Calculated properties

Within r²SCAN, α-beryllium dihydride (remark: without LO-TO splitting) is found to have a highest-frequency Γ mode without LO–TO splitting of 2061 cm-1.